Calculated properties

According to GGA-PBEsol, AlCr4N3 (P63/mmc) has a formation energy of -0.47 eV per atom. At the r²SCAN+D3(BJ) level, Ga2TeSe (R3m) (-1.5% biaxial strain parallel to (0001)) shows an energy relative to the unstrained cell of 4.303 meV/atom and a mean in-plane stress, positive in tension of -1.690 GPa. According to GGA-PBE, a freestanding sheet of SnHfSe4 has a work function of 6.00 eV. According to AM05, Sn2CaBaO6 (P4/mmm) has a mean electron effective mass of 0.19 electron masses.